{"formula": "monoclinic HZO (HfZrO4)", "sg": "P2_1/c, #14", "case": "(001) face, 10.8 Å film", "xc": "PBE0@PBE", "calculated band gap [eV]": 6.1}
{"formula": "Hf3ZrSe8", "sg": "C2/m", "case": "sheet, 2 layers", "xc": "HSE06@PBE", "calculated band gap [eV]": 1.3}
{"formula": "O1-nickel dioxide", "sg": "P-3m1, #164", "case": "2D form, 1 layer", "xc": "r2SCAN+rVV10", "calculated band gap [eV]": 1.9}
{"formula": "CoPt2Ni3", "case": "thin film exposing the (100) face, about 13 Å thick (on the ordered crystal's own axes), with Pd for the outermost Pt", "xc": "DFT (PBE)", "calculated band gap [eV]": 0.0}